Computed values

all-electron r2SCAN ΔSCF on r2SCAN+rVV10 geometries run on gaseous tin dichloride (SnCl2), Sn atom (bonded to 2 Cl), free molecule finished: core-level Sn 3d5/2 binding-energy shift (relative to Sn bonded to 4 C in gaseous SnMe4) = 2.91 eV
HSE06 run on HfSiO4 in I41/amd, Al on Si's site next to Al on Si's site, charge -1, spin 1/2, about Cs symmetry, nucleus: Al with 4 O at 1.70 to 1.81 Å, part of the defect, 1.81 Å from the atom with the most spin (remark: this charge is never the stable one; the sign means little, as η is near 1) finished: quadrupole coupling eQVzz/h of ²⁷Al = 13.3 MHz, field-gradient asymmetry η = 0.90
DD-PBE0 on HSE06 geometries run on m-hafnium oxide, Hf-site Mg paired with Hf-site Sc, charge 0, spin 1/2, about C1 symmetry, nucleus: Sc with 7 O at 2.10 to 2.28 Å, part of the defect, 2.28 Å from the atom with the most spin finished: net spin on the atom (in its Voronoi cell) = -0.004 electrons
r2SCAN+rVV10 run on amorphous phase of Ga2O3, one triplet O2 molecule, energetically preferred site in one glass model, centered 2.37 Å from the nearest atom of the unperturbed network, closest approach O–O at 2.39 Å, guest at rest (remark: a learned potential made the glass; the search can miss sites where the gas takes an electron or reacts) finished: Bader charge of the molecule = -0.13 e, share of the free molecule's spin that stays on it = 0.95, bond length in the molecule = 1.228 Å, largest displacement of an atom of the glass = 0.44 Å, strain energy of the glass = 0.28 eV
DD-RSH-CAM run on cubic ordered Mg0.75Cd0.25Te in P-43m, Co interstitial defect, alloy with an ordered atomic arrangement (remark: this charge state isn't settled) finished: distance from the Co atom to its nearest neighbour, Te (charge +2) = 2.74 Å, distance from the Co atom to its nearest neighbour, Te (charge +1) = 2.73 Å, distance from the Co atom to its nearest neighbour, Te (charge -1) = 2.68 Å
r2SCAN on HSE06 geometries run on magnesium oxide (MgO), Mg-site B paired with Mg-site Ti, spin-1/2 center with charge +2 and roughly C1 symmetry finished: net spin on all the B atoms = 0.00 electrons, net spin on all the Mg atoms = 0.01 electrons, net spin on all the O atoms = 0.10 electrons, net spin on all the Ti atoms = 0.88 electrons
rev-vdW-DF2//r2SCAN+rVV10 run on otherwise adsorbate-free AlN(10-10) surface, reaction Ga(CH3)3(g) + NH2* → NH(Ga(CH3)2)* + CH4(g) (exchange with a surface group; the two bonds swap partners) at a surface Al atom, with an H-terminated N neighbour, 1.23 nm² supercell (remark: not checked against measurements; other bonds change too; the reference surface relaxed to a lower form; the surface rearranged as it relaxed) finished: reaction energy (from the separated reactants to the separated products) = -1.49 eV, reaction energy (from the separated reactants to the adsorbed products, before desorption) = -1.03 eV
r2SCAN run on non-crystalline In-Zn oxide of metal composition In:Zn = 5:1, O atom (bonded to 3 In and 1 Zn; 3.93 Å from the defect) at interstitial H (charge -1; as a hydroxyl; nearest metals Zn at 2.5 Å, In at 2.6 Å, In at 2.9 Å, In at 2.9 Å and In at 3.0 Å) (remark: not checked against measurements; a learned potential made the glass; it may ionize in a larger cell; metals trap two of the electrons, and in HSE06 such forms are almost never as stable as charge +1; without the cell's charged background, about 0.2 eV higher per unit of positive charge; with the core hole its sign may differ) finished: initial-state O 1s binding-energy shift (relative to its element's mean in the defect-free film) = 0.62 eV, initial-state O 1s binding-energy shift (relative to the same atom without the defect) = 0.03 eV
B3LYP-D4/C-PCM run on first intermediate species in the mechanism by which OH⁻ splits the Si–Ge linkage of Si(GeH3)(OH)2–GeH3 (a molecular cluster model of SiGe) in water, 4 further explicit waters, etchant at 1 mol/L, associative path; at this point: adduct finished: Si-Ge distance (bond to the leaving group) = 2.582 Å
HSE06 run on Ge_2Si≡Ge• centre near the interface of SiO2 on relaxed Si0.25Ge0.75(001), 0.5 Å into the Si0.25Ge0.75 from interface 2, total charge 0, reaction: Ge• + H2O → Ge-OH + H (remark: one path at one site in one model; the released atom ends up bonded, not free; an end point may not be fully relaxed; the path dips below its end; not checked against measurements) finished: energy of the final state relative to the neutral dangling bond alone and H2O in the gas = 1.55 eV
r2SCAN+rVV10 run on BF3/GaAs(110) adsorption system with a bare substrate, adsorbed without dissociation, 0.74/nm² finished: shortest bond from adsorbate B to surface As = 2.32 Å, largest change in B-F bond length on adsorption = 0.071 Å
rev-vdW-DF2 run on dissociation of CH2N* into HCN* and H* on the Si-terminated Mo3Si(110) surface precovered with 17.7 Si atoms/nm², 1.35 nm² of surface per periodic cell (remark: this method missed its lab check on clean surfaces' barriers; the surface itself rearranges; the search may have missed a lower arrangement of the layer) finished: energy of the transition state less that on the clean surface, both relative to the gas = 0.27 eV
transition-state theory with Eckart tunneling on r2SCAN-D4//ωB97X-D3(BJ) run on silyl-transfer reaction WOCl4 + Si2Cl6 → WO(SiCl3)Cl3 + SiCl4 in the gas phase (remark: not checked against measurements) finished: log10 of the rate constant in cm³ molecule⁻¹ s⁻¹ (100 °C, high-pressure limit) = -44.5, log10 of the rate constant in cm³ molecule⁻¹ s⁻¹ (200 °C, high-pressure limit) = -38.4, log10 of the rate constant in cm³ molecule⁻¹ s⁻¹ (300 °C, high-pressure limit) = -34.4, log10 of the rate constant in cm³ molecule⁻¹ s⁻¹ (400 °C, high-pressure limit) = -31.6
r2SCAN with a full core hole run on non-crystalline In-Zn oxide of metal composition In:Zn = 2:1, O atom (of a hydroxyl; neighbours In at 2.08 Å (which has 5 O), In at 2.10 Å (5 O); H at 0.997 Å; 1.0 Å from the defect) at interstitial H (charge +1; as a hydroxyl; nearest metals Zn at 2.5 Å, In at 2.6 Å, In at 2.7 Å, In at 3.1 Å and Zn at 3.1 Å), spectrum broadened by 1 eV, photon energies calibrated using the experimental ZnO peak (remark: not checked against measurements; a learned potential made the glass; includes a lasting rearrangement of the glass) finished: peak cross-section of the O K-edge absorption (1st of 2 peaks) = 0.60 Mb, peak cross-section of the O K-edge absorption (2nd of 2 peaks) = 1.31 Mb
r2SCAN run on amorphous gallium zinc oxide (1:2 Ga:Zn) with one O replaced by F (remark: a learned potential made the glass; not checked against measurements; some of its traps are shallow in r2SCAN, and may ionise in a larger cell) finished: standard deviation over sites of the transition level (+1/-1) = 0.25 eV
r2SCAN+rVV10//rev-vdW-DF2 run on the reaction Ni(tmeda)Cl2* → NiCl2* + tmeda* on Ni(111), tmeda: tetramethylethylenediamine (remark: this method puts whole depositions too far uphill; may be bound too weakly, as this method favours another spin) finished: reaction energy (each species adsorbed separately) = -0.29 eV
r2SCAN run on amorphous phase of In-Ga-Zn-O with 3:2:1 cation stoichiometry, O atom (bonded to 3 In and 1 Zn; 2.86 Å from the defect) at an O vacancy (charge 0; the missing O was bonded to 1 In, 1 Ga and 1 Zn; nearest metals In at 1.8 Å, Ga at 2.5 Å, Zn at 2.6 Å, Zn at 2.7 Å and In at 3.3 Å) (remark: not checked against measurements; a learned potential made the glass; it may ionize in a larger cell; with the core hole its sign may differ) finished: initial-state O 1s binding-energy shift (relative to its element's mean in the defect-free film) = -0.21 eV, initial-state O 1s binding-energy shift (relative to the same atom without the defect) = 0.12 eV
r2SCAN run on AlP in F-43m, in tension along [100], other stresses relaxed finished: strain energy (at 30% tensile strain) = 601.3 meV/atom
HSE06 on r2SCAN geometries run on interstitial Au impurity in hydrogenated silicon nitride dielectric (amorphous SiN:H, [H] = 20 at.%), lowest-energy site per supercell, averaged over supercells (remark: not checked against measurements; the glass is a bond-switching model; the guest binds to a flaw of the glass in some cells) finished: transition level above valence band (+3/+1) = 0.59 eV, transition level above valence band (+1/-1) = 2.71 eV
r2SCAN+rVV10 on rescaled rev-vdW-DF2 geometries run on H_Si in IrSi(011) (Si termination, depth 2.7 Å), b < a < c setting (remark: the same calculation in rev-vdW-DF2 missed its lab check on pure metals; reference state: a whole plane shifted sideways, so it may depend on the slab's size) finished: segregation energy (from the like site 4.5 Å deep, negative if this site is favored) = 0.11 eV
optB88-vdW//rev-vdW-DF2 run on Si2H6(ads) → SiH3SiH2(ads) + H(ads) on iPr-dad-precovered (0.6 nm⁻²) Ni/Si-terminated NiSi(111), 1.54 nm² cell, iPr-dad: 1,4-diisopropyl-1,4-diazabutadiene (remark: the same calculation in rev-vdW-DF2 missed its lab check on clean surfaces' barriers; an adsorbed state may be short-lived) finished: activation barrier from the adsorbed reactant = 0.06 eV
HSE06 on r2SCAN geometries run on amorphous In-Ga-Zn oxide (In:Ga:Zn = 2:1:2), In atom (neighbours O at 2.11, 2.14, 2.20, 2.23 and 2.37 Å; H at 1.92 Å; nearest metal Zn at 2.96 Å; 1.92 Å from the defect) at an O vacancy holding one H (charge -1; as H on metal; the missing O was bonded to 3 In and 1 Ga; nearest metals Ga at 1.8 Å, In at 2.2 Å, In at 2.4 Å, In at 2.5 Å and Ga at 3.4 Å) (remark: such values missed their lab check, which had only other elements; a learned potential made the glass; it may ionize in a larger cell; metals trap two of the electrons, and in HSE06 such forms are almost never as stable as charge +1) finished: quadrupole coupling C_Q of ¹¹⁵In = 236 MHz, field-gradient asymmetry η = 0.28
transition-state theory with Eckart tunneling on ωB97M-V//ωB97X-D3(BJ) run on gas-phase abstraction Co(EtCp)2 + H → Co(cyclo[C(CHCH3)CHCHCHCH])(EtCp) + H2 (remark: not checked against measurements) finished: log10 of the reaction probability per collision (100 °C, high-pressure limit) = -4.2, log10 of the reaction probability per collision (200 °C, high-pressure limit) = -3.8, log10 of the reaction probability per collision (300 °C, high-pressure limit) = -3.5, log10 of the reaction probability per collision (400 °C, high-pressure limit) = -3.3
harmonic transition-state theory on rev-vdW-DF2 run on the reaction Mo(N(CH3)2)4(NH3)* → Mo(N(CH3)2)4* + NH3* on Mo/N-terminated β-Mo2N(001) (remark: this method missed its lab check on barriers; the barrier may be far too high, as the path may not begin at the reactant's lowest pose; no saddle, as the path falls straight to the products; further bonds break past the saddle) finished: log10 of the forward rate constant in s⁻¹ (200 °C) = 10.2, log10 of the forward rate constant in s⁻¹ (300 °C) = 10.7, log10 of the forward rate constant in s⁻¹ (400 °C) = 11.1
rev-vdW-DF2 run on Al(hfac)(CH3)2 adsorbed on Rh(100), hfac: hexafluoroacetylacetonate finished: O-C bond length within the adsorbate = 1.39 Å, longest C-C bond length within the adsorbate = 1.53 Å, longest C-F bond length within the adsorbate = 1.36 Å
r2SCAN ΔSCF on HSE06 geometries run on SiO2 layer on the (1-100) surface of GaN, N atom (bonded to 4 Ga at 1.95 to 1.97 Å; 3.2 Å from the defect's centre; 3.5 Å into the GaN from the interface) at an N vacancy (charge 0; spin moment 1 μB; 4.4 Å into the GaN from the interface) in a stack (remark: atoms' shifts narrowly missed their lab check; one small model of the interface; the mean of any spin-split line) finished: core-level N 1s binding-energy shift (relative to the mean line inside the GaN without the defect) = -0.10 eV
r2SCAN run on CoSi2 in Fm-3m, fluorite-type structure, in shear on (110) along [1-10], other stresses relaxed (remark: past the first instability in r2SCAN) finished: volume change (at 21% shear strain) = 1.2 %, volume change (at 24.5% shear strain) = 1.6 %, volume change (at 28% shear strain) = 2.1 %, volume change (at 31.5% shear strain) = 2.7 %, volume change (at 35% shear strain) = 3.3 %, volume change (at 38.5% shear strain) = 4.1 %
HSE06 on r2SCAN geometries run on non-crystalline In-Zn oxide of metal composition In:Zn = 1:5, Zn atom (bonded to 4 O; 3.65 Å from the defect) at an O vacancy holding one H (charge -1; as H on metal; the missing O was bonded to 2 In and 2 Zn; nearest metals Zn at 1.8 Å, In at 2.3 Å, In at 2.4 Å, Zn at 2.7 Å and Zn at 3.6 Å) (remark: such values missed their lab check; a learned potential made the glass; it may ionize in a larger cell; metals trap two of the electrons, and in HSE06 such forms are almost never as stable as charge +1) finished: quadrupole coupling C_Q of ⁶⁷Zn = -14.9 MHz
HSE06 on r2SCAN geometries run on amorphous phase of In-Ga-Zn-O with 10:1:1 cation stoichiometry, O atom (bonded to 3 In and 1 Zn at 2.01 to 2.34 Å), non-defective cell, melt-quench realization 5 (remark: such values missed their lab check; a learned potential made the glass) finished: quadrupole coupling C_Q of ¹⁷O = 2.65 MHz
r2SCAN run on cadmium telluride (CdTe), Te-site As paired with Te-site Cl, charge 0, atom: Cd with 1 As at 2.54 Å and 2 Te at 2.82 Å, 2.5 Å from the defect finished: Bader charge of Cd (ground state) = 0.56 e, change in the Bader charge of Cd (from the perfect crystal) = -0.04 e
HSE06 on r2SCAN geometries run on amorphous Ga-Zn oxide (Ga:Zn = 2:1), O atom (bonded to 2 Ga and 1 Zn; 2.75 Å from the defect) at an O vacancy holding two H (charge 0; as two H on metals; the missing O was bonded to 2 Ga and 1 Zn; nearest metals Ga at 2.0 Å, Zn at 2.0 Å, Ga at 2.3 Å, Ga at 3.2 Å and Ga at 3.2 Å) (remark: such values missed their lab check; a learned potential made the glass) finished: quadrupole coupling C_Q of ¹⁷O = 5.82 MHz
rev-vdW-DF2 run on clean Al(111), ordered monolayer of the sulfonic acid C10H5F17O3S (R-SO3H → RSO3* + ½ H2, R = 1H,1H,2H,2H-perfluorodecyl), molecular coverage 2.42 nm⁻², 1 per periodic cell (remark: this kind of calculation missed its lab check; such changes were mostly too negative; a thicker slab binds a little more weakly) finished: change in work function on coating = 0.10 eV